compound & symmetry & functional & result \\
\hline
MgLaAgGe2 & F222 & DFT-LDA & density of states N(E) averaged over approximately E_F ± 0.4 eV 0.435 states/eV per atom \\
As2 Mg2 Y1 & No. 164 & HSE06 hybrid DFT & mean atomic volume 22 Å^3/atom \\